Computed values

At the PBE0-D3(BJ)//ωB97X-D3(BJ) level, gaseous InCl3(NMe3) (name: trichloro(trimethylamine)indium) (remark: not checked against measurements) shows a VIE of 10.32 eV, an adiabatic ionisation energy (cation relaxes to weakly associated fragments) of 8.72 eV, an electron affinity E(optimized neutral) − E(optimized anion) of 1.36 eV and an E(neutral) − E(anion) at the anion's equilibrium geometry of 2.49 eV. According to r2SCAN, interstitial O in amorphous InGaZnO4 (cooled at 3 K/ps) (Fermi level at the conduction band minimum, against ½O2) (remark: a learned potential made the glass; not checked against measurements, and a related check on crystals missed) has a σ(E$_{f}$) over sites, q = 0 of 0.20 eV and a σ(E$_{f}$) over sites, q = -2 of 0.25 eV.